With r2SCAN, we obtain for cleavage fracture on a (111) plane decorated with Ga_Ir substitutional defects in cubic Ir in Fm-3m (Ga areal density 3.91 nm⁻², i.e. 1 per 4 in-plane primitive cells, uncharged cell, interlayer spacing 2.22 Å at the cut) (remark: this method missed its lab check) a change in relaxed cleavage energy per gallium atom (energy of segregation from the crystal to the cleaved surface, negative means embrittlement) of -0.55 eV and a relative change in relaxed W_sep vs. the pure crystal of -6.8 %.